Computed values

According to r2SCAN+rVV10, the reaction [C4H10O3Si]H* + Ru(EtCp)2 → [C4H10O3Si]Ru(EtCp)* + EtCpH (Ru(EtCp)2 = bis(ethylcyclopentadienyl)ruthenium) at a full inhibitor layer of butyltrihydroxysilane (bound by Si(nBu)(OH)3 + NH2* → SiC4H11O3* + NH3; 3.4 per nm²) on amorphous Si₃N₄ with surface densities of 4.3 NH₂ and 4.3 NH per nm² (cell footprint 1.16 nm²) (remark: one patch of a glass that a learned potential made; the slab has a lower form) has a H–C distance of the forming or breaking bond in the activated complex of 1.34 angstrom, a Ru–O distance of the forming or breaking bond in the activated complex of 2.37 angstrom, an O–H distance of the forming or breaking bond in the activated complex of 1.30 angstrom, a d(Ru–C)_TS, shortest of 5 reacting pairs of 2.16 angstrom and a d(Ru–C)_TS, longest of 5 reacting pairs of 2.94 angstrom. According to RPBE//r2SCAN+rVV10, the reaction hexyne → C6H9* + H* (by C-H scission, with the H going to the surface's N; hexyne = 3-hexyne) on bare TiN(100) slab (cell footprint 1.16 nm²) (remark: not checked against measurements) has a ΔE_rxn (separated reactants → adsorbed products) of 1.11 eV. According to RPBE, interstitial C at the asymmetric 52.2° grain boundary (3 -4 0)/(2 -11 10) (Σ75) in fcc Rh (site ranked 128 of 141 from the most stable by a learned potential, 0.92 solute atoms per nm²) (remark: not checked against measurements) has a segregation energy, E_seg = E(segregated) − E(most stable site in bulk Rh) of 0.78 eV. According to rev-vdW-DF2, solid Al(C7H13N2)(Me)2 (C7H13N2 has SMILES CN=C(C)C=C(C)[N-]C) (molecular crystal, space group Pmmn, 2 formula units per primitive cell) (remark: this method missed its lab check on differences between like compounds; probably too high, as the crystal has no thermal expansion or disorder) has a S_gas − S_solid at 298 K and 1 bar of 213 J/(mol K). At the HSE06-D3(BJ)//r2SCAN+rVV10 level, the reaction Al(en)* + 3 F* → Al vacancy + AlF3(en)(g) (en = ethylenediamine) at a top Al atom (originally bonded to 3 O and 3 F) on fluorinated (0001)-oriented alpha-phase Al₂O₃, fluorine areal density 15.3×10¹⁴ cm⁻² (simulation cell with a 1.37 nm² cross-section parallel to the surface) (remark: not checked against measurements) shows an energy required for desorption of the etch product of 3.03 eV. According to r2SCAN ΔSCF, Os replacing Al in wurtzite AlN (space group P6₃mc, hexagonal) (charge +1, atom: Al with 4 N at 1.88 to 1.99 Å, 4.7 Å from the defect) (remark: such values missed their lab check, which had only other elements) has an Al 2p XPS chemical shift relative to the defect-free host of 0.66 eV, an initial-state contribution to the Al 2p core-level shift relative to the perfect crystal of 0.72 eV and a ΔEB(Al 2p) due to final-state effects (vs. the pristine host) of -0.06 eV. At the PBEsol on HSE06 geometries level, Li replacing Ga in wurtzite GaN (space group P6₃mc, hexagonal) (charge -1, spin 1/2, about C3v symmetry, nucleus: Ga with 4 N at 1.88 to 1.97 Å, 3.87 Å from the atom with the most spin, mean of 6 alike) (remark: the isotropic part lacks core polarization) shows an isotropic hf interaction constant a of ⁶⁹Ga of -9.47 MHz and a b(⁶⁹Ga) (axial hf term, A∥ = a + 2b) of 0.32 MHz. At the r2SCAN+rVV10 level, the etch step *AlBr + *Br → AlBr2(g) (the Al is an adatom, and takes Br from the terrace) on Al(111) with 0.9 Br per nm² on its terrace (1.10 nm² cell) (remark: the saddle may be that of another motion) shows an aluminum-bromine distance in the transition-state geometry, for the bond that forms of 3.78 angstrom and a ν_imag of the transition state (lower bound) of 38 cm^-1. At the r²SCAN level, a Zn atom (bonded to 4 O; 3.79 Å from the defect) at an O vacancy holding one H (charge +1; as H on metal; the missing O was bonded to 1 In, 2 Ga and 1 Zn; nearest metals Ga at 1.8 Å, Zn at 1.9 Å, In at 2.6 Å, Ga at 2.9 Å and Ga at 3.3 Å) in a-InGaZnO (In:Ga:Zn = 1:3:6) (remark: not checked against measurements; a learned potential made the glass; includes a lasting rearrangement of the glass; without the cell's charged background, about 0.2 eV higher per unit of positive charge; with the core hole its sign may differ) shows a Zn 1s binding energy shift without final-state effects, relative to the Zn average in the defect-free film of 0.69 eV and a defect-induced initial-state shift in the Zn 1s binding energy of the same atom of 0.23 eV. At the r2SCAN+rVV10 level, an isolated W adatom on Cu(100) whose top layer contains Si at a fraction of 1/4 (remark: this method missed its lab check on metal adatoms; functionals disagree on its spin; the added element's arrangement is assumed; one such structure, met by chance) shows an adsorption energy from the isolated gas-phase atom, surface-incorporated or rearranged configuration of -5.552 eV. According to r2SCAN-D4//ωB97X-D3(BJ), gaseous AlMe(tBu) (name: (tert-butyl)(methyl)aluminium) (remark: not checked against measurements) has a VIE of 6.78 eV, a vertical electron affinity of 0.58 eV, an adiabatic EA of 0.88 eV and a vertical detachment energy (VDE) of the anion of 1.10 eV. At the transition-state theory on optB88-vdW//r2SCAN+rVV10 level, MoO2Cl2 adsorbed on hydroxylated monoclinic ZrO₂(1̄11) facet bearing 4.5 bridging OH groups per square nanometer (cell footprint 1.33 nm²) (remark: not checked against measurements; includes a rearrangement of the surface) shows an Arrhenius activation energy of molecular desorption at 250 °C of 2.29 eV, a log10 of the molecular desorption rate constant in s⁻¹ at 150 °C of -9.2, a log10 of the molecular desorption rate constant in s⁻¹ at 250 °C of -4.0, a log10 of the molecular desorption rate constant in s⁻¹ at 350 °C of -0.5 and a log10 of the molecular desorption rate constant in s⁻¹ at 450 °C of 2.0. According to r²SCAN, an In atom (bonded to 6 O at 2.06 to 2.51 Å) in amorphous In-Zn-O with In:Zn = 2:1 (quenched, defect-free, sample ID 1) (remark: such values missed their lab check, which had only other elements; a learned potential made the glass; the sign means little, as η is near 1) has a C_Q (e²qQ/h) of ¹¹⁵In of 193 MHz and an EFG asymmetry parameter η of 0.90. At the HISS level, a Si dangling bond (backed by three Si, a centre of the Pb family) near the interface of SiO2 on Si(001) (model 3) (0.9 Å into the Si from interface 1, total charge 0, reaction: Si• + H2 → Si-H + H) (remark: one path at one site in one model; the released atom ends up bonded, not free; the same calculation in HSE06 missed its lab check) shows an IS energy referenced to the separated reactants, neutral dangling bond and gas-phase H₂ of 0.09 eV, a transition-state energy relative to the isolated neutral dangling bond and gas-phase H₂ of 1.17 eV, a final-state energy relative to the isolated neutral dangling bond and gas-phase H₂ of 0.66 eV and a reaction energy for infinitely separated reactants and products of 1.02 eV. At the r2SCAN+rVV10 level, NO adsorbed on Si(100)-(2×1) with one OH and one H per dimer, all OH on the same side of the row (coverage 0.85 × 10¹⁴ cm⁻², molecular state) (remark: not checked against measurements; at best metastable, as a reacted form is lower in r2SCAN+rVV10) shows an Ead (negative values indicate attraction to the surface) of -0.24 eV. At the LDA level, (Li, Hf)-codoped w-AlN with Li on 4.17% and Hf on 8.33% of cation sites (zero external stress, random alloy modelled by one Al₄₂Hf₄Li₂N₄₈ SQS) shows a static k value perpendicular to the c-axis at fixed strain of 8.67 and a clamped static relative permittivity along the c axis of 10.93. At the RPBE//rev-vdW-DF2 level, SiN adsorbed on the Al/Co termination of CoAl(110) (remark: the same calculation in rev-vdW-DF2 missed its lab check) shows a ΔEf (vs. NH₃(g), SiH₄(g), H₂(g)) of 0.21 eV. At the transition-state theory on HSE06-D3(BJ)//r2SCAN+rVV10 level, HfCl4 adsorbed on a full inhibitor layer of bis(dimethylamino)dimethylsilane (bound by SiMe2(NMe2)2 + 2 H* → SiC4H13N* + C2H7N; 2.0 per nm²) on amorphous WO3 with 4.1 OH per nm² (a model of tungsten's native oxide) (1.46 nm² cell, gas at 10 Pa) (remark: not checked against measurements; one patch of a glass that a learned potential made; other bonds change too; with estimated vibrations) shows a log10 θeq of the intact molecule at 250 °C, neglecting reactions of -0.4. According to B2GP-PLYP-D3(BJ)//ωB97X-D3(BJ), the gas-phase dissociation Fe(C4H6)(CO)2 → Fe(CO)2 + 1,3-C4H6 (ligand: butadiene) (remark: not checked against measurements; a ground state's spin is unsure; spin-contaminated) has an energy required to break the bond at T = 0 K of 1.49 eV. At the PBEsol (partly with r2SCAN force constants) + T-matrix and Boltzmann transport level, Ru on In's site in zinc-blende InP (space group F-43m) (charge +1, no free-carrier scattering, 1e20 defects/cm³) (remark: the same calculation in r2SCAN missed its lab check on dopants that give free carriers; the defect's scattering is probably a little low; from a small supercell, whose images affect the defect strongly) shows a lattice thermal conductivity suppression (1 − κL/κL,0) at 300 K of 46 % and a 1/κ_defective − 1/κ_pristine at 300 K of 17 m K/kW. At the ωB97M-V without VV10//ωB97X-D3(BJ) level, gaseous Ge(OMe)3 (name: trimethoxogermanium) (remark: not checked against measurements) shows a static electronic polarizability (αxx + αyy + αzz)/3 of 12.8 Å³. At the PBEsol ΔSCF on r2SCAN+rVV10 geometries level, a surface O atom (bonded to H and Ga, and to In of the adsorbate; donating an H bond to O; 1.9 Å below the adsorbate-free surface's top heavy atom; one of 2 alike) beside intact adsorbed InCl3 on a-InGaZnO₄ functionalized with OH at 6.9 groups/nm² (adsorbed at a surface density of 0.86 × 10¹⁴ per cm²) (remark: its lab check passed, but had no case like this; one small patch, and a learned potential made the glass; the surface is metastable, as it has a lower form; partly dissociated, with a bond stretched by over 18%; a bond of the surface opens) shows an O 1s core-level binding energy (CLBE, from the surface's pre-adsorption vacuum level, aligned to one measured peak) of 535.72 eV and an EB(O 1s) − EB(substrate O 1s) of 1.08 eV. At the r²SCAN level, hydrogen at the coincidence-lattice interface of rhodium (111) with the (0001) face of β-phase Si₃N₄ (Γ = 1/1.56 atoms/nm², 25:3 interface supercell, twisted by 30°, Si₃N₄ lattice strained 2% and 2%) (remark: this method missed its lab check; an idealized interface, with no sites tried inside the Si3N4; the host has moments that may be an artifact; includes a transfer of charge that parted faces wouldn't have) shows a Rice-Wang change in cleavage work per impurity atom (negative when embrittling), impurity left on the Si₃N₄ side of the cleaved interface of -0.60 eV and a ΔW_sep/A, solute on the Si₃N₄ fracture surface of -0.06 J/m². According to HSE06-D3//r2SCAN+rVV10, CF₃COOH on α-quartz SiO₂(0001) with 9.7 geminal silanols per nm² (coverage 0.70 × 10¹⁴ cm⁻², molecular state) (remark: the same calculation in r2SCAN+rVV10 missed its lab check) has an Ead (negative values indicate attraction to the surface) of -0.58 eV. At the r2SCAN+rVV10 level, one NH3 molecule in non-crystalline SiCN hydrogenated to 39 at.% H (cell formula Si₃₆N₂₂C₂₈H₅₄) (passing through a ring of 13 Si, 10 C and 3 N at one cell's bottleneck, centered 1.84 Å from the nearest atom of the glass before gas insertion, closest approach H to H 2.01 Å) (remark: the glass is a bond-switching model) shows a site-to-site jump distance across the barrier of 5.8 angstrom, a maximum net host-atom displacement Δr_max for the jump of 0.2 angstrom, an Em of that single hop from its higher-energy site (coarser settings) of 0.79 eV and an activation energy for that single hop out of the deeper well (coarser computational settings) of 0.81 eV. At the optB88-vdW//rev-vdW-DF2 level, the reaction CH3C(O)CC(CH2)O* + O* → CH3C(O)CC(CH)O* + OH* on Ir(211) (remark: the same calculation in rev-vdW-DF2 missed its lab check) shows an activation energy Ea (reference: reactants adsorbed separately) of 1.60 eV. At the r2SCAN ΔSCF level, an O atom (neighbours Ga at 1.87 Å (which has 5 O), Ga at 1.87 Å (4 O), In at 2.14 Å (6 O); 2.33 Å from the defect) at interstitial H (charge -1; as H on metal; nearest metals In at 1.8 Å, Ga at 1.8 Å, Zn at 2.8 Å, Ga at 3.0 Å and In at 3.1 Å) in a-InGaZnO (In:Ga:Zn = 2:3:1) (remark: not checked against measurements; a learned potential made the glass; usually not the lowest form at this charge; without the cell's charged background, about 0.2 eV higher per unit of positive charge) shows a ΔEB(O 1s) with respect to the pristine-film O average of -0.55 eV. According to r²SCAN, a complex of Nb replacing Sn and In replacing Sn in rutile SnO₂ (charge 0, atom: In with 6 O at 2.10 to 2.25 Å, part of the defect) has a QTAIM atomic charge of In in the ground state of 2.01 e. At the RPBE on rescaled r2SCAN geometries level, chlorine trapped by the aluminum vacancy in Ru₂Al₃ (space group I4/mmm, tetragonal) (most favorable of the nonequivalent Al sites, Cl surrounded by 4 Ru and 5 Al, counting the cost of creating the vacancy, Cl supplied by HCl with H₂ evolution, Al chemical potential from its elemental phase) (remark: not checked against measurements) shows a dissolution energy neglecting zero-point vibrations of 3.96 eV and a ΔE_sol (with r2SCAN ZPE correction) of 3.97 eV. According to PBE0-D3(BJ)//ωB97X-D3(BJ), the gas-phase dissociative electron attachment e⁻ + ZnCl(Me-amd) → Zn(Me-amd) + Cl⁻ (Me-amd: N,N'-dimethylacetamidinato) (remark: not checked against measurements) has a 0 K thermochemical limit for the reaction of 1.10 eV. According to r²SCAN, Si_Ge at the 90° Shockley partial in Ge (space group Fd3̄m, cubic) (Burgers vector 1/6⟨112⟩, line along ⟨110⟩, glide plane (111), core structure: glide set, with the double-period reconstruction, one defect per 16.1 Å of line) (remark: this method missed its lab check in Si) has a defect–dislocation binding energy at EF = EV + 0.02 eV, positive for attraction of 0.08 eV and a defect–dislocation binding energy at EF = EV + 0.24 eV, positive for attraction of 0.08 eV. At the HSE06 on r2SCAN geometries level, an In atom (bonded to 6 O at 2.14 to 2.26 Å) (the higher in coupling of 2 such) in amorphous In-Ga-Zn oxide (In:Ga:Zn = 2:1:1) (defect-free, quenched sample 3) (remark: such values missed their lab check, which had only other elements; a learned potential made the glass) shows a C_Q (e²qQ/h) of ¹¹⁵In of 176 MHz.